crystal; system; theory; remark; length of the armchair lattice vector [angstrom]; a_zigzag [angstrom]; thickness t between the top and bottom planes of atoms [angstrom]; armchair-axis polar displacement δ of the metal atoms [angstrom]; in-plane polarization P_2D [pC/m]; Z_eff per metal atom over its polar displacement [e]
1L-SnS (SnS-type); subjected to -1% biaxial strain, after structural optimization of a polar input geometry; DFT (PBEsol); not checked against measurements; 4.047; 4.004; 2.89; 0.086; 85; 5.0